Computed values

Compound & Space group & System & Functional & Remark & Net spin moment of the cell [μB] & Largest spin moment on one atom [μB] \\
\hline
ordered Mg$_{0.25}$Hg$_{0.25}$Zn$_{0.5}$S & R3m, no. 160 & iodine-for-sulfur substitution (next to 1 Hg and 3 Mg), sublattice concentration 1/16 & r2SCAN+D4 & doubtful & 0.333 & 0.033 \\